compound; symmetry; case; method; vibrational energy ħω of Ar in the fixed host (lowest of three modes) [meV]; vibrational energy ħω of Ar in the fixed host (middle of three modes) [meV]; vibrational energy ħω of Ar in the fixed host (highest of three modes) [meV]
tetragonal IrO2; P42/mnm; V_O–Ar complex, Ar adjacent to 3 Ir and 6 O; DFT (r2SCAN); 15; 40; 54
orthorhombic TiSi; Pnma; V_Si–Ar complex, Ar adjacent to 5 Ti and 2 Si; DFT (r2SCAN); 20; 21; 43
tetragonal TiAl3; I4/mmm; V_Ti–Ar complex, Ar coordinated by 12 Al; DFT (r2SCAN); 19; 24; 24